First-principles data

DFT (r2SCAN) run on rutile OsO₂, crystal structure from r2SCAN finished: mean Fermi velocity = 4.05 ×10⁵ m/s
hybrid DFT (HSE06) run on LaNiSi2 in Cmcm, r2SCAN structure, axes c < a < b finished: mean Fermi velocity = 7.05 ×10⁵ m/s
DFT (r2SCAN) run on CoHfP in Pnma, r2SCAN-optimized geometry with lattice parameters b < a < c (remark: its Fermi surface is small, so slight doping could change this greatly) finished: mean Fermi velocity = 2.69 ×10⁵ m/s
LAK run on D03 AlCu₃, crystal structure from r2SCAN (remark: the lattice has imaginary phonons at 295 K in one or more functionals) finished: mean Fermi velocity = 12.4 ×10⁵ m/s
DFT (PBEsol) run on D1a Ni₄W, crystal structure from r2SCAN finished: mean Fermi velocity = 2.54 ×10⁵ m/s
r2SCAN + spin-orbit coupling run on Ni₂YGe₂ in I4/mmm, crystal structure from r2SCAN finished: mean Fermi velocity = 5.43 ×10⁵ m/s
DFT (PBEsol) run on hcp Sr, crystal structure from r2SCAN finished: mean Fermi velocity = 3.77 ×10⁵ m/s
LAK run on Cu₄NaSb₂ in R-3m, crystal structure from r2SCAN finished: mean Fermi velocity = 8.46 ×10⁵ m/s
DFT (PBEsol) run on Ni₃La₇ in P6₃mc, crystal structure from r2SCAN finished: mean Fermi velocity = 2.02 ×10⁵ m/s
hybrid DFT (HSE06) run on RhLaSi in P2₁3, crystal structure from r2SCAN finished: mean Fermi velocity = 4.93 ×10⁵ m/s
DFT (PBEsol) run on Cu₄LaP₃ in P4/nmm, crystal structure from r2SCAN finished: mean Fermi velocity = 5.95 ×10⁵ m/s
DFT (r2SCAN) run on Sn₄Ni₃ in C2/m, r²SCAN geometry, b < c < a setting finished: mean Fermi velocity = 6.93 ×10⁵ m/s